| compound | space group | system | method | remark | result |
|---|---|---|---|---|---|
| cubic CdSe | F-43m | (111)-oriented surface, relaxed 1×1 slab, t = 21.2 Å, layer spacing d = 2.65 Å at the cut, as-cleaved Cd/Se surfaces, uppermost Se on the Se surface | r2SCAN meta-GGA | may depend on the slab's thickness | outward displacement from the ideal bulk position 0.01 Å; in-plane displacement from the bulk position 0.00 Å; net Bader charge -0.65 e; minimum Se-Cd distance 2.634 Å |
| OH-covered β-Ga2O3(010) (terminal hydroxyl density 5.8 nm⁻², bridging hydroxyl density 5.8 nm⁻²) | - | surface O atom (bonded to H and Ga, and to Al of the adsorbate; 0.1 Å below the adsorbate-free surface's top heavy atom; one of 2 alike) beside the adsorbed product of the step O-H* + AlMe3 → O-AlMe2* + CH4, surface coverage 0.73 nm⁻² | r2SCAN ΔSCF on r2SCAN+rVV10 geometries | its lab check passed, but had no case like this; the product may have lower forms | O 1s BE (vs. E_vac of the adsorbate-free surface, one-point calibration to experiment) 536.76 eV; XPS chemical shift of O 1s from the substrate component 1.02 eV; O 1s initial-state shift vs. the substrate line -0.05 eV; final-state contribution to the O 1s core-level shift relative to the substrate peak 1.07 eV |
| amorphous-phase ZrF4 | - | ligand transfer F* + TiCl4 → Cl* + TiFCl3, which hands Cl to a top Zr atom (originally bonded to 6 F), lateral cell area of 1.39 nm² | RPBE//r2SCAN+rVV10 | r2SCAN+rVV10 missed its lab check on barriers; a higher saddle may lie on the way; one site of one small amorphous model | reaction barrier with respect to the adsorbed reactant 0.06 eV; transition-state energy relative to the separated reactants 0.57 eV; reverse barrier from the adsorbed products -0.21 eV; largest cumulative energy rise from any state to a later one on the reaction and desorption pathway 0.78 eV |
| Ga-Zn-O in the amorphous phase (Ga:Zn at. ratio 1:2) | - | Ga atom (bonded to 4 O; 3.98 Å from the defect) at an O vacancy holding one H (charge +1; as H on metal; the missing O was bonded to 1 Ga and 3 Zn; nearest metals Ga at 1.9 Å, Zn at 2.0 Å, Zn at 2.5 Å, Zn at 2.6 Å and Zn at 3.5 Å) | r2SCAN meta-GGA | not checked against measurements; a learned potential made the glass; without the cell's charged background, about 0.2 eV higher per unit of positive charge; with the core hole its sign may differ | initial-state ΔBE(Ga 1s) vs. the Ga mean in the defect-free film -0.10 eV; Ga 1s binding energy shift in the initial-state approximation, relative to the same atom without the defect 0.09 eV |
| monoclinic HfO2 | P2_1/c | pair made of Ca on the Hf site and C on the O site (CaHf–CO), charge 0, spin 1, on the O site with 3 Hf at a mean 2.08 Å, about C1 symmetry, nucleus: Hf with 6 O at 2.02 to 2.28 Å and 1 C at 2.51 Å, 2.51 Å from the atom with the most spin | HSE06 hybrid DFT | the isotropic part lacks core polarization | ¹⁷⁷Hf isotropic hyperfine parameter a_iso 45.5 MHz; ¹⁷⁷Hf anisotropic hyperfine parameter b (A∥ = a + 2b) 4.58 MHz |
| OH/NH-terminated β-Si3N4(0001) with 6.0 OH nm⁻² and 6.0 NH nm⁻² | - | B atom (bonded to 3 Cl, and to O of the surface) of intact adsorbed BCl3, surface coverage 0.67 nm⁻² | HSE06 ΔSCF on r2SCAN+rVV10 geometries | its lab check passed, but had no case like this; the surface is metastable, as it has a lower form; a bond of the surface opens | B 1s BE (vs. E_vac of the adsorbate-free surface, one-point calibration to experiment) 198.02 eV |
| reaction of InCl3 with PH3 to form In(PH2)Cl2 and HCl in the gas phase | - | - | PBE0-D3(BJ)//ωB97X-D3(BJ) | - | enthalpy change of the reaction at 298 K 30.5 kJ mol⁻¹ |
| rhombohedral BaTiO3 | - | Ni on the Ba site (NiBa), Δμi = 0 for all elements, relative to the elemental phases | rev-vdW-DF2 with HSE06 band edges | not checked against measurements | defect formation energy at mid-gap 7.15 eV; energetically most favorable charge state, Fermi level halfway between VBM and CBM 1 e |
| originally adsorbate-free Si(111) in the (2×2) adatom/rest-atom reconstruction, with 7.8 Br nm⁻² added by adsorption | - | reaction HBr(g) → Br(surface) + 1/2 H2(g), lateral cell area of 1.53 nm² | RPBE//r2SCAN+rVV10 | r2SCAN+rVV10 missed its lab check on metals; a rebuilt layer, which a real surface needn't reach | mean ΔE_rxn from zero up to this coverage -1.28 eV |
| clean Cu(111) | - | surface Cu atom (bonded to 9 Cu, and to B of the adsorbate; level with the adsorbate-free surface's top heavy atom; one of 2 alike) beside the adsorbed product of the step BCl3 → BCl2* + Cl*, surface coverage 1.14 nm⁻² | PBEsol ΔSCF on r2SCAN+rVV10 geometries | its lab check passed, but had no case like this; the product may have lower forms | Cu 2p3/2 core-level binding energy relative to EF (calibrated against one experimental peak) 932.95 eV; XPS chemical shift of Cu 2p3/2 from the substrate component 0.14 eV |
| substitutional gallium on an tungsten site in a-WSi2 | - | avg. over sites | RPBE on r2SCAN geometries | not checked against measurements; a learned potential made the glass | substitutional energy with respect to bulk gallium and bulk tungsten 1.45 eV |
| amorphous In-Ga oxide (In:Ga = 1:5) | - | O atom (neighbours Ga at 1.80 Å (which has 4 O), Ga at 1.85 Å (5 O), Ga at 1.93 Å (5 O)), defect-free, quenched sample 1, 1 eV broadening, energy scale calibrated to ZnO's measured peak | LAK with a full core hole on r2SCAN geometries | such values missed their lab check; a learned potential made the glass | oxygen K-edge photoabsorption onset (defined by σ reaching 0.25 Mb) 533.07 eV; O K-edge absorption centroid position in the 528–548 eV window 539.29 eV; O K-edge XAS peak position (1st of 3 peaks) 534.9 eV; energy position of oxygen K-edge XANES peak 2 of 3 537.2 eV; photon energy at the 3rd of 3 O K-edge absorption maxima 538.4 eV |